r2SCAN predicts that Ti2Rh2Co3Ni in Fmmm (uniaxially strained by -1.2% along [001]) has a wavenumber of the lowest-lying optical phonon at the Brillouin zone centre (negative if imaginary) of 113.6 cm⁻¹.